DFT results

MgCdHgTe3 [C2221]
functional: SG4
compression modulus: 39 GPa